Calculated properties

compound  theory  minimum adatom–Ni distance at the TS of the lowest-barrier hop [Å]  zTS − z_top(clean) for the lowest-barrier hop [Å]  Bader partial charge at the lowest-barrier hop's transition state [e]  abs(ms) of the adatom from Hirshfeld partitioning, saddle point of the lowest-barrier hop [Bohr magnetons]
a single Ni adatom on Ni(111) under 1.5% of biaxial compression  RPBE  2.27  1.81  0.09  0.89